Computed values

We ran r2SCAN meta-GGA on cubic CoFeZrSc [F4̄3m] and found that its B0 is 113 GPa.
We ran r2SCAN meta-GGA on CsCl-type RhMg [Pm3̄m] and found that its B0 is 129 GPa.